With DFT (r2SCAN), we obtain for a (0 1 0) slab of triclinic CdAg₂SiSe₃S (P1, #1) a surface energy of 0.33 J m⁻².
Calculations on monoclinic GaFe₆ (C2/m, #12) (double counting: fixed, bands: pbesol, kelvin: 600) with PBEsol+DMFT at 600 K with a fixed double counting yield a relative DMFT spectral weight of the magnetic ions at the poorer gap edge (taken as 0 for no gap or a gap set by a wide band) of 0.00 % and an average long-lived magnetic moment of the Fe atoms from DMFT of 1.82 μ_B.